Simulation summary

Task: estimate the r²SCAN result for Mg2ZrZn (space group P4mm).
Answer: shear modulus 40.9 GPa, Young's modulus 100 GPa, Poisson ratio 0.23, density 4.24 g/cm³, hydrostatic bulk modulus 60.9 GPa and universal anisotropy index 0.86

Task: estimate the r²SCAN result for GdBi2O4Br (space group P4/mmm).
Answer: shear modulus 39.8 GPa, Young's modulus 101 GPa, Poisson ratio 0.27, density 8.43 g/cm³, hydrostatic bulk modulus 65.1 GPa and universal anisotropy index 1.6

Task: estimate the r²SCAN result for tetragonal OSb2Sc4 (space group No. 139).
Answer: shear modulus 43.0 GPa, Young's modulus 111 GPa, Poisson ratio 0.29, density 5.21 g/cm³, hydrostatic bulk modulus 84.8 GPa and universal anisotropy index 1.1

Task: estimate the r²SCAN result for double perovskite Ca2GaO6Ta.
Answer: shear modulus 97.2 GPa, Young's modulus 248 GPa, Poisson ratio 0.28, density 6.18 g/cm³, hydrostatic bulk modulus 185 GPa and universal anisotropy index 0.08

Task: estimate the r²SCAN result for tetragonal Y-Au-Ga compound Y3Au2Ga (space group No. 123).
Answer: shear modulus 36.3 GPa, Young's modulus 95.3 GPa, Poisson ratio 0.31, density 8.80 g/cm³, hydrostatic bulk modulus 84.8 GPa and universal anisotropy index 0.13

Q: What does r²SCAN give for orthorhombic GeKNaO3 (space group No. 33)?
A: The shear modulus is 26.8 GPa, the Young's modulus is 68.2 GPa, the Poisson ratio is 0.27, the density is 3.47 g/cm³, the hydrostatic bulk modulus is 49.6 GPa and the universal anisotropy index is 0.69.

Task: estimate the r²SCAN result for tetragonal Ti-Rh-Pt-Zn compound TiRhPtZn (space group No. 119).
Answer: shear modulus 85.9 GPa, Young's modulus 227 GPa, Poisson ratio 0.32, density 12 g/cm³, hydrostatic bulk modulus 212 GPa and universal anisotropy index 0.91

Task: estimate the r²SCAN result for Sc2Zn3Al3 (space group Amm2).
Answer: shear modulus 43.4 GPa, Young's modulus 112 GPa, Poisson ratio 0.29, density 4.59 g/cm³, hydrostatic bulk modulus 88.3 GPa and universal anisotropy index 0.05

Task: estimate the r²SCAN result for D022 Al3Nb.
Answer: shear modulus 115 GPa, Young's modulus 269 GPa, Poisson ratio 0.17, density 4.58 g/cm³, hydrostatic bulk modulus 136 GPa and universal anisotropy index 0.19
In experiments on Al3Nb (tetragonal, I4/mmm), the density is 4.46 g/cm³ (theoretical density).

Task: estimate the r²SCAN result for monoclinic Sr-Mg-Pd compound SrMg11Pd (space group No. 12).
Answer: shear modulus 18.8 GPa, Young's modulus 48.9 GPa, Poisson ratio 0.30, density 2.52 g/cm³, hydrostatic bulk modulus 40.6 GPa and universal anisotropy index 1.0

Q: What does r²SCAN give for rhombohedral Sc-Pd-Zn-Ga compound Sc4Pd2ZnGa (space group No. 166)?
A: The shear modulus is 39.7 GPa, the Young's modulus is 105 GPa, the Poisson ratio is 0.33, the density is 5.99 g/cm³, the hydrostatic bulk modulus is 102 GPa and the universal anisotropy index is 0.61.

Task: estimate the r²SCAN result for Ni5Zn2Sb (space group I4/mmm).
Answer: shear modulus 70.2 GPa, Young's modulus 186 GPa, Poisson ratio 0.33, density 9.38 g/cm³, hydrostatic bulk modulus 177 GPa and universal anisotropy index 0.81

Task: estimate the r²SCAN result for monoclinic BrLaMoO4 (space group No. 7).
Answer: shear modulus 30.5 GPa, Young's modulus 79.9 GPa, Poisson ratio 0.31, density 5.37 g/cm³, hydrostatic bulk modulus 69.1 GPa and universal anisotropy index 1.1

Task: estimate the r²SCAN result for tetragonal Nb-V-Au compound NbV2Au2 (space group No. 139).
Answer: shear modulus 58.8 GPa, Young's modulus 156 GPa, Poisson ratio 0.32, density 12 g/cm³, hydrostatic bulk modulus 146 GPa and universal anisotropy index 0.84

Q: What does r2SCAN+rVV10 give for orthorhombic Sr2CaP4 (strontium calcium phosphide) (space group No. 43)?
A: The shear modulus is 29.7 GPa, the Young's modulus is 74.2 GPa, the Poisson ratio is 0.25, the density is 3.27 g/cm³, the hydrostatic bulk modulus is 49.1 GPa and the universal anisotropy index is 0.14.

Q: What does r2SCAN+U give for Ti15VO24 (space group P1)?
A: The shear modulus is 74.4 GPa, the Young's modulus is 198 GPa, the Poisson ratio is 0.33, the density is 4.44 g/cm³, the hydrostatic bulk modulus is 193 GPa and the universal anisotropy index is 0.20.

Task: estimate the r²SCAN result for monoclinic B12Cu2Na2O21 (space group No. 15).
Answer: shear modulus 26.2 GPa, Young's modulus 62.5 GPa, Poisson ratio 0.19, density 2.72 g/cm³, hydrostatic bulk modulus 29.7 GPa and universal anisotropy index 2.1

Task: estimate the r²SCAN result for monoclinic B2CMn2Y2 (space group No. 12).
Answer: shear modulus 75.4 GPa, Young's modulus 188 GPa, Poisson ratio 0.25, density 5.51 g/cm³, hydrostatic bulk modulus 126 GPa and universal anisotropy index 0.41

Q: What does r2SCAN+rVV10 give for monoclinic Mg2P2Se6 (space group No. 12)?
A: The shear modulus is 17.3 GPa, the Young's modulus is 42.9 GPa, the Poisson ratio is 0.24, the density is 4.03 g/cm³, the hydrostatic bulk modulus is 23.2 GPa and the universal anisotropy index is 4.1.

Task: estimate the r²SCAN result for monoclinic OsSi2 (osmium silicide) (space group No. 12).
Answer: shear modulus 148 GPa, Young's modulus 363 GPa, Poisson ratio 0.22, density 9.64 g/cm³, hydrostatic bulk modulus 217 GPa and universal anisotropy index 0.16
Measurements on OsSi2 (orthorhombic, Cmce) find a density of 9.66 g/cm³ (X-ray density, X-ray diffraction).

Task: estimate the r²SCAN result for hexagonal Hg (space group No. 191).
Answer: shear modulus 2.7 GPa, Young's modulus 7.9 GPa, Poisson ratio 0.43, density 12.3 g/cm³, hydrostatic bulk modulus 19.9 GPa and universal anisotropy index 9.0
In experiments on Hg (solid, R-3m), the Young's modulus is 27.4 GPa (83 K), the Poisson's ratio is 0.364 (83 K), the density is 14.19 g/cm³ and the bulk modulus is 38.2 GPa (isothermal).

Q: What does r2SCAN+rVV10 give for tetragonal F4PbSn?
A: The shear modulus is 13.5 GPa, the Young's modulus is 36.1 GPa, the Poisson ratio is 0.34, the density is 7.12 g/cm³, the hydrostatic bulk modulus is 34.6 GPa and the universal anisotropy index is 4.7.
Measurements on it find a density of 6.57 g/cm³ (tetragonal, X-ray density).

Q: What does r²SCAN give for rhombohedral Ti-Cr-Mn compound Ti2Cr3Mn (space group No. 166)?
A: The shear modulus is 83.1 GPa, the Young's modulus is 217 GPa, the Poisson ratio is 0.31, the density is 6.46 g/cm³, the hydrostatic bulk modulus is 186 GPa and the universal anisotropy index is 0.14.

Task: estimate the r²SCAN result for tetragonal Zr-Co-Pt compound ZrCoPt2 (space group No. 123).
Answer: shear modulus 108 GPa, Young's modulus 276 GPa, Poisson ratio 0.28, density 14.6 g/cm³, hydrostatic bulk modulus 207 GPa and universal anisotropy index 0.29

Task: estimate the r²SCAN result for trigonal SrRh2O6 (strontium rhodium oxide) (space group No. 162).
Answer: shear modulus 40.6 GPa, Young's modulus 108 GPa, Poisson ratio 0.32, density 5.21 g/cm³, hydrostatic bulk modulus 94.1 GPa and universal anisotropy index 0.85

Task: estimate the r²SCAN result for rhombohedral SrLa2HfO6 (strontium lanthanum hafnium oxide) (space group No. 146).
Answer: shear modulus 49.4 GPa, Young's modulus 129 GPa, Poisson ratio 0.31, density 6.69 g/cm³, hydrostatic bulk modulus 102 GPa and universal anisotropy index 0.53

Task: estimate the r2SCAN+rVV10 result for orthorhombic Cd2HgSeTe2 (space group No. 36).
Answer: shear modulus 13.1 GPa, Young's modulus 35.8 GPa, Poisson ratio 0.37, density 6.46 g/cm³, hydrostatic bulk modulus 45.4 GPa and universal anisotropy index 0.30

Q: What does r²SCAN give for tetragonal Hf-Pd-Al-Bi compound Hf2Pd2AlBi (space group No. 122)?
A: The shear modulus is 58.0 GPa, the Young's modulus is 151 GPa, the Poisson ratio is 0.30, the density is 10.7 g/cm³, the hydrostatic bulk modulus is 125 GPa and the universal anisotropy index is 0.16.

Q: What does r²SCAN give for monoclinic Co4IrS8 (cobalt iridium sulfide) (space group No. 12)?
A: The shear modulus is 63.3 GPa, the Young's modulus is 157 GPa, the Poisson ratio is 0.24, the density is 5.66 g/cm³, the hydrostatic bulk modulus is 96.4 GPa and the universal anisotropy index is 0.28.

Task: estimate the r²SCAN result for hexagonal Mg-Ag compound Mg13Ag3 (space group No. 187).
Answer: shear modulus 30.2 GPa, Young's modulus 75.1 GPa, Poisson ratio 0.24, density 3.25 g/cm³, hydrostatic bulk modulus 48.9 GPa and universal anisotropy index 0.15

Task: estimate the r²SCAN result for Mg2IrGa (space group P63/mmc).
Answer: shear modulus 43.7 GPa, Young's modulus 115 GPa, Poisson ratio 0.32, density 7.42 g/cm³, hydrostatic bulk modulus 100 GPa and universal anisotropy index 0.20

Task: estimate the r²SCAN result for tetragonal Ti4CrSi3 (titanium chromium silicide) (space group No. 140).
Answer: shear modulus 98.3 GPa, Young's modulus 240 GPa, Poisson ratio 0.22, density 4.68 g/cm³, hydrostatic bulk modulus 142 GPa and universal anisotropy index 0.33